First-principles data

A Si atom (in C8H11O2Si; bonded to 2 O and C, and to O of the surface) of the adsorbed product of the step O-H* + SiPh(OMe)3 → O-SiPh(OMe)2* + MeOH on amorphous SiO$_{2}$ surface with OH at an areal density of 4.1 nm⁻² (coverage 0.69 per nm²) was studied in PBEsol ΔSCF on r2SCAN+rVV10 geometries (remark: not checked against measurements; one small patch, and a learned potential made the glass; the surface is metastable, as it has a lower form; the product may have lower forms), where its core-level Si 2p3/2 binding-energy shift (relative to Si bonded to 3 O and C in gaseous SiPh(OMe)3) equals 0.62 eV.